According to HSE06 hybrid DFT, MgB2C2 (No. 57) has a calculated band-gap energy of 1.69 eV.
According to r²SCAN+rVV10, with faces that a learned potential relaxed and DFT didn't, Sr8B7O2N11S4 (No. 5) has a 5 nm particle formation energy from slabs optimized with a machine learning potential rather than DFT of -1.569 eV/atom.